BiSbSeTe2, neutral Sb-on-Bi antisite in a sheet, 35-atom cell, from the pure elements; GGA-PBE; E_f: 0.27 eV